Computed values

ZnHg4Se2Te3(1 0 0) (Imm2, orthorhombic), 6.6 Å film | r2SCAN meta-GGA | average nearest-neighbor distance ⟨dNN⟩ 2.661 Å | film thickness measured between the outermost atomic centers 5.063 Å | shortest interatomic contact 2.407 Å
ZnAgPt2Sc4(11-20) (R-3m, rhombohedral), 11.6 Å film | AM05 (remark: doubtful: it includes the strain energy of another functional's geometry) | specific surface energy 1.43 J/m²
NbP2(0 1 0) (C2/m, monoclinic), 9.7 Å film | PET-OMat-S (machine-learned potential) | specific surface energy 1.63 J/m²
Al2In2Au2AgCuTe8 (C2, monoclinic) | HSE06 hybrid DFT | density 6.237 g/cm^3 | average nearest-neighbor distance ⟨dNN⟩ 2.669 Å | lattice constant a 8.841 Å | lattice parameter b 12.73 Å | c lattice constant 8.846 Å | conventional-cell β 90.01 degrees